First-principles data

Task: estimate the rev-vdW-DF2 on r2SCAN+rVV10 geometries result for one Ne atom in non-crystalline Ta2O5 (remark: not checked against measurements; a learned potential made the glass).
Answer: solution energy at the lowest site (from the free gas, negative if bound, median over 5 cells) 0.00 eV

Q: What does PBE0-D3(BJ) on r2SCAN+rVV10 geometries give for one Xe atom in non-crystalline GeS2 (remark: not checked against measurements; a learned potential made the glass)?
A: The solution energy at the lowest site (from the free gas, negative if bound, median over 5 cells) is -0.28 eV.